{"formula": "rocksalt InN", "sg": "Fm-3m, no. 225", "case": "+0.8% uniaxial strain along [001]", "xc": "GFN1-xTB (tight binding)", "lowest zone-centre optic mode frequency (negative when imaginary) [cm^-1]": 237.4}
{"formula": "BiTeI", "case": "isolated sheet, -0.75% biaxial strain in its plane", "xc": "DFT (LDA)", "lowest zone-centre optic mode frequency (negative when imaginary) [cm^-1]": 72.64}
{"formula": "BaAgBi", "sg": "P6_3/mmc, no. 194", "case": "at 1.5 GPa", "xc": "DFT (r2SCAN)", "lowest zone-centre optic mode frequency (negative when imaginary) [cm^-1]": 35.17}
{"formula": "MgO", "sg": "P4_2/mnm, no. 136", "case": "on the lattice of ZnO", "xc": "DFT (PBEsol)", "lowest zone-centre optic mode frequency (negative when imaginary) [cm^-1]": 102.1}
{"formula": "BiSbTe3", "case": "isolated sheet, +3% biaxial strain in its plane", "xc": "PBE+D3", "lowest zone-centre optic mode frequency (negative when imaginary) [cm^-1]": 42.68}
{"formula": "Li2MnCoP2", "sg": "P-4m2, no. 115", "case": "+0.5% biaxial strain in the (001) plane", "xc": "MACE-MPA-0 (machine-learned potential)", "lowest zone-centre optic mode frequency (negative when imaginary) [cm^-1]": 176.5}
{"formula": "FeB-type TiSi", "xc": "DFT (PBE)", "lowest zone-centre optic mode frequency (negative when imaginary) [cm^-1]": 166.6}
{"formula": "TiIn", "sg": "P4/mmm, no. 123", "xc": "DFT (r2SCAN)", "lowest zone-centre optic mode frequency (negative when imaginary) [cm^-1]": 170.9}
{"formula": "CdZnSnGeO6", "sg": "R3", "xc": "DFT (PBEsol)", "lowest zone-centre optic mode frequency (negative when imaginary) [cm^-1]": 109.8}
{"formula": "wurtzite ZnTe", "case": "+3% biaxial strain in the (0001) plane, other dimensions held", "xc": "DFT (PBEsol)", "lowest zone-centre optic mode frequency (negative when imaginary) [cm^-1]": 40.84}
{"formula": "HfSnO4", "sg": "Cmmm", "xc": "MS2", "lowest zone-centre optic mode frequency (negative when imaginary) [cm^-1]": 119.1}
{"formula": "Cu2O", "sg": "Pn-3m, no. 224", "xc": "PBE+D3", "lowest zone-centre optic mode frequency (negative when imaginary) [cm^-1]": 55.98}
{"formula": "In3P2As", "sg": "P3m1, no. 156", "case": "-1.5% biaxial strain in the (0001) plane", "xc": "PET-OMat-S+D3(BJ) (machine-learned potential)", "lowest zone-centre optic mode frequency (negative when imaginary) [cm^-1]": 38.30}
{"formula": "PtAg4", "sg": "Immm, no. 71", "xc": "DFT (PBEsol)", "lowest zone-centre optic mode frequency (negative when imaginary) [cm^-1]": 60.50}
{"formula": "LaTaO2Te2", "sg": "R-3m", "xc": "SevenNet-l3i5 (machine-learned potential)", "lowest zone-centre optic mode frequency (negative when imaginary) [cm^-1]": 39.68}
{"formula": "Y2Sc5GaN8", "sg": "P4/mmm, no. 123", "case": "+1% biaxial strain in the (001) plane", "xc": "DFT (PBEsol)", "lowest zone-centre optic mode frequency (negative when imaginary) [cm^-1]": -159.2}
{"formula": "HfNbTi2O8", "sg": "C222", "xc": "PET-OMat-S (machine-learned potential)", "lowest zone-centre optic mode frequency (negative when imaginary) [cm^-1]": 98.40}
{"formula": "Sc2AlN3", "sg": "P-3m1, no. 164", "case": "+3% uniaxial strain along [1-100], other dimensions held", "xc": "DFT (PBEsol)", "lowest zone-centre optic mode frequency (negative when imaginary) [cm^-1]": 172.7}
{"formula": "YGaN2", "sg": "P4/mmm, no. 123", "xc": "DFT (PBEsol)", "lowest zone-centre optic mode frequency (negative when imaginary) [cm^-1]": -263.0}
{"formula": "AgInCuSn", "sg": "Pm, no. 6", "xc": "PET-OMAD-S (machine-learned potential)", "lowest zone-centre optic mode frequency (negative when imaginary) [cm^-1]": 43.74}
{"formula": "SrGeSb", "sg": "R3, no. 146", "xc": "PET-OMAD-S (machine-learned potential)", "lowest zone-centre optic mode frequency (negative when imaginary) [cm^-1]": -44.45}
{"formula": "Cd2ZnTe3", "sg": "Imm2, no. 44", "case": "-1% biaxial strain in the (010) plane", "xc": "PET-MAD-S 1.6 (machine-learned potential)", "lowest zone-centre optic mode frequency (negative when imaginary) [cm^-1]": 37.85}
{"formula": "YSc5In2N8", "sg": "R3m, no. 160", "xc": "SevenNet-l3i5+D3(BJ) (machine-learned potential)", "lowest zone-centre optic mode frequency (negative when imaginary) [cm^-1]": 62.15}
{"formula": "NbSnS4", "case": "isolated sheet", "xc": "DFT (PBEsol)", "lowest zone-centre optic mode frequency (negative when imaginary) [cm^-1]": -35.35}